Simulation summary

Q: What does r2SCAN give for NbMnSi (P-62m)?
A: The largest spin moment within a sphere is 2.82 μB.